Hf_Al defect near the interface between amorphous HfO2 and the amorphous Al2O3 beneath it, 1.1 Å from interface 1 in a-Al2O3, coordinated by 5 O by r²SCAN (remark: one site in one model; shallow levels aren't counted) -> stable charge with the Fermi level at the VBM of amorphous HfO2 1 e, stable charge with the Fermi level at the CBM of amorphous HfO2 -1 e